First-principles data

| formula | space group | system | theory | remark | result |
|---|---|---|---|---|---|
| Au2IrO3 | Pmn21 | - | r2SCAN | - | theoretical density 12.31 g/cm³; formation energy ΔEcp relative to the most competing phases 48 meV atom⁻¹; energy of cohesion 4.21 eV/atom; N(EF) 0.32 per eV per atom |
| YCoSi2(110) surface | Cmcm, #63 | treated as non-magnetic | r2SCAN | - | E_vac − EF 3.26 eV |
| cubic spinel CuIn5S8 | - | - | r²SCAN+rVV10 | - | V/N 21.8 Å³ per atom |
| NbO(SeO3)F | P2_1/c, #14 | - | r²SCAN+rVV10 | - | total magnetic moment per atom 0.00 Bohr magnetons per atom |
| Sr2IrSiSe6 | P-1, #2 | - | r2SCAN | - | computed minimum direct band gap 0.79 eV |
| MoSn3As6 | R-3m | - | r²SCAN+rVV10 | - | V/N 22.9 Å³ per atom |
| Co2GaB | Cmcm, #63 | - | r2SCAN | - | E_form -0.08 eV/atom |
| Mo5N4 | P3m1 | - | r2SCAN | - | V/N 10.7 Å³ per atom |
| Sn(OH)Br | P4_2/nmc, #137 | - | r²SCAN+rVV10 | - | computed Eg 2.21 eV |
| NaPb3PmO5 | P-1, #2 | - | r2SCAN | - | theoretical density 6.58 g/cm³; formation energy ΔEcp relative to the most competing phases 76 meV atom⁻¹ |
| YCoRu(101) surface | Imma, #74 | - | r2SCAN | - | E_vac − EF 2.98 eV |
| NaNi3O6 | C2/m | - | r²SCAN+U+rVV10 | the magnetic order is undecided | total magnetic moment per atom 0.10 Bohr magnetons per atom |
| GaMo2O6 | P4_2/mnm, #136 | - | r2SCAN | - | total magnetic moment per atom 0.00 Bohr magnetons per atom |
| Al2RhO5 | C2/c, #15 | - | r2SCAN | - | E_form -2.41 eV/atom |
| KNa2LiGe2Si2 | Pnma | - | HSE06 | - | computed minimum direct band gap 1.50 eV; computed band gap in the presence of spin-orbit coupling 1.50 eV |
| Y2PtP2S | Pmm2, #25 | treated as non-magnetic | r²SCAN+rVV10 | - | theoretical density 6.65 g/cm³; energy of cohesion 5.72 eV/atom; N(EF) 0.292 per eV per atom |
| Y3Co13Al2 | Cmmm, #65 | - | r2SCAN | - | V/N 14.2 Å³ per atom |
| Li3Sc4Cu4BeGa3 | R3m | - | r2SCAN | - | computed Eg 0.00 eV |
| Y2Be2[B2O6(OH)](OH)3 | P2_1, #4 | - | r²SCAN+rVV10 | - | V/N 8.0 Å³ per atom |
| SiB5C(11-1) surface | Cm, #8 | - | r2SCAN | may be polar | surface energy 2.76 J/m2 |
| Zr5Co5Bi3 | R3m, #160 | - | r2SCAN | - | bulk modulus B 123 GPa |
| CdZnSnSb2Te | P3m1, #156 | - | r²SCAN+rVV10 | - | total magnetic moment per atom 0.00 Bohr magnetons per atom |
| ordered MnGa0.5Al0.5 | I4/mmm, #139 | - | r2SCAN | - | V/N 14.0 Å³ per atom |
| BiCu4O3 | P-1, #2 | - | r²SCAN+rVV10 | - | V/N 13.3 Å³ per atom |